Simulation summary

With r²SCAN, we obtain for Ni2LaGe (P6_3/mmc) an absorptive part of the interband relative permittivity at 3 eV of 11 and an absorptive part of the interband relative permittivity at 5 eV of 7.9.
With r²SCAN, we obtain for MgRuB4 (Pbam) an absorptive part of the interband relative permittivity at 0.5 eV of 11, an absorptive part of the interband relative permittivity at 0.75 eV of 16, an absorptive part of the interband relative permittivity at 1 eV of 12, an absorptive part of the interband relative permittivity at 1.25 eV of 16, an absorptive part of the interband relative permittivity at 1.5 eV of 17 and an absorptive part of the interband relative permittivity at 2 eV of 15.
With r²SCAN, we obtain for In2Ba2Ge (C2/m) an absorptive part of the interband relative permittivity at 0.5 eV of 26, an absorptive part of the interband relative permittivity at 0.75 eV of 14, an absorptive part of the interband relative permittivity at 1 eV of 15, an absorptive part of the interband relative permittivity at 1.25 eV of 18, an absorptive part of the interband relative permittivity at 1.5 eV of 17 and an absorptive part of the interband relative permittivity at 2 eV of 14.
Calculations on Ni4Fe5 (I4/mmm) with r²SCAN yield an absorptive part of the interband relative permittivity at 0.5 eV of 33, an absorptive part of the interband relative permittivity at 0.75 eV of 30, an absorptive part of the interband relative permittivity at 1 eV of 27, an absorptive part of the interband relative permittivity at 1.25 eV of 26, an absorptive part of the interband relative permittivity at 1.5 eV of 29 and an absorptive part of the interband relative permittivity at 2 eV of 26.
Calculations on AlPtNb2 (P4/mmm) with r²SCAN yield an absorptive part of the interband relative permittivity at 0.5 eV of 124, an absorptive part of the interband relative permittivity at 0.75 eV of 79, an absorptive part of the interband relative permittivity at 1 eV of 42, an absorptive part of the interband relative permittivity at 1.25 eV of 25, an absorptive part of the interband relative permittivity at 1.5 eV of 23 and an absorptive part of the interband relative permittivity at 2 eV of 20.
Calculations on AuCa3N (Pm-3m) with r²SCAN yield an absorptive part of the interband relative permittivity at 0.5 eV of 68, an absorptive part of the interband relative permittivity at 0.75 eV of 16, an absorptive part of the interband relative permittivity at 1 eV of 6.3, an absorptive part of the interband relative permittivity at 1.25 eV of 3.8, an absorptive part of the interband relative permittivity at 1.5 eV of 3.2 and an absorptive part of the interband relative permittivity at 2 eV of 2.1.
Calculations on Ga2PdHf (Cmcm) with r²SCAN yield an absorptive part of the interband relative permittivity at 0.5 eV of 18, an absorptive part of the interband relative permittivity at 0.75 eV of 18, an absorptive part of the interband relative permittivity at 1 eV of 20, an absorptive part of the interband relative permittivity at 1.25 eV of 32, an absorptive part of the interband relative permittivity at 1.5 eV of 29 and an absorptive part of the interband relative permittivity at 2 eV of 22.
With r²SCAN, we obtain for Sn2Pd3Sr2 (C2/m) an absorptive part of the interband relative permittivity at 0.5 eV of 31, an absorptive part of the interband relative permittivity at 0.75 eV of 37, an absorptive part of the interband relative permittivity at 1 eV of 32, an absorptive part of the interband relative permittivity at 1.25 eV of 27, an absorptive part of the interband relative permittivity at 1.5 eV of 19 and an absorptive part of the interband relative permittivity at 2 eV of 12.
With r²SCAN, we obtain for La2Cu4AuGa3 (P-4m2) an absorptive part of the interband relative permittivity at 3 eV of 7.5 and an absorptive part of the interband relative permittivity at 5 eV of 7.2.
Calculations on GaMn3V2 (Cmmm) with r²SCAN yield an absorptive part of the interband relative permittivity at 3 eV of 20 and an absorptive part of the interband relative permittivity at 5 eV of 9.9.
Calculations on AlPd24Y8 (Pm-3m) with r²SCAN yield an absorptive part of the interband relative permittivity at 0.5 eV of 12, an absorptive part of the interband relative permittivity at 0.75 eV of 20, an absorptive part of the interband relative permittivity at 1 eV of 7.2, an absorptive part of the interband relative permittivity at 1.25 eV of 10, an absorptive part of the interband relative permittivity at 1.5 eV of 22 and an absorptive part of the interband relative permittivity at 2 eV of 28.
With r²SCAN, we obtain for Sn5Co2 (C2/c) an absorptive part of the interband relative permittivity at 3 eV of 31 and an absorptive part of the interband relative permittivity at 5 eV of 7.5.
With r²SCAN, we obtain for Pt3ScSr2As4 (P-4m2) an absorptive part of the interband relative permittivity at 3 eV of 12 and an absorptive part of the interband relative permittivity at 5 eV of 7.3.
Calculations on Au6Ca2Sr (Immm) with r²SCAN yield an absorptive part of the interband relative permittivity at 0.5 eV of 36, an absorptive part of the interband relative permittivity at 0.75 eV of 20, an absorptive part of the interband relative permittivity at 1 eV of 13, an absorptive part of the interband relative permittivity at 1.25 eV of 14, an absorptive part of the interband relative permittivity at 1.5 eV of 15 and an absorptive part of the interband relative permittivity at 2 eV of 14.
Calculations on Mo3Nb3B4 (Amm2) with r²SCAN yield an absorptive part of the interband relative permittivity at 0.5 eV of 66, an absorptive part of the interband relative permittivity at 0.75 eV of 57, an absorptive part of the interband relative permittivity at 1 eV of 42, an absorptive part of the interband relative permittivity at 1.25 eV of 33, an absorptive part of the interband relative permittivity at 1.5 eV of 30 and an absorptive part of the interband relative permittivity at 2 eV of 25.
Calculations on Ta2BaAs2 (I4/mmm) with r²SCAN yield an absorptive part of the interband relative permittivity at 0.5 eV of 11, an absorptive part of the interband relative permittivity at 0.75 eV of 8.9, an absorptive part of the interband relative permittivity at 1 eV of 9.9, an absorptive part of the interband relative permittivity at 1.25 eV of 8.1, an absorptive part of the interband relative permittivity at 1.5 eV of 9.8 and an absorptive part of the interband relative permittivity at 2 eV of 10.